First-principles data

Crystal  Space group  Method  Average distance from Ni to its 10 nearest neighbors [Å]  Average distance from Pt to its 10 nearest neighbors [Å]
monoclinic Ni5Pt3GeSi7  Pm, monoclinic  DFT (PBE)  2.573  2.614